When ordered HgTe0.75Se0.25 (space group P-43m) is calculated with PBE+D3(BJ), the formation energy referenced to the F-43m phases of HgTe and HgSe is 7.336 meV atom⁻¹.